formula; space group; system; theory; remark; E_em for electron capture at q = +3 (vertical, if radiative) [eV]; vertical excitation energy from the VBM to the defect level, initial charge state +3 [eV]
diamond cubic Si; Fd-3m; Sb on Si's site next to Te on Si's site, net spin 0 μB at charge +3 and 1 μB at charge +2; HSE; "the pair isn't bound at some charges; such energies were too low in their lab check"; 0.90; 0.24